Simulation summary

- alpha-aluminum(III) oxide, aluminum-site zirconium (Zr_Al), charge 0, spin 1/2, about C1 symmetry, nucleus: Al with 6 O at 1.83 to 1.98 Å, 3.64 Å from the atom with the most spin: PBEsol on HSE06 geometries quadrupole coupling constant C_Q(²⁷Al) -3.03 MHz, site spin magnetisation (Voronoi-cell integration) 0.005 electrons
- aluminium nitride (AlN), aluminum-site arsenic (As_Al), charge -3, spin 1/2, about C1 symmetry, nucleus: Al with 4 N at 1.81 to 1.90 Å, 3.22 Å from the atom with the most spin: r2SCAN on HSE06 geometries (remark: this charge is never the stable one) quadrupole coupling constant C_Q(²⁷Al) -4.77 MHz, site spin magnetisation (Voronoi-cell integration) 0.008 electrons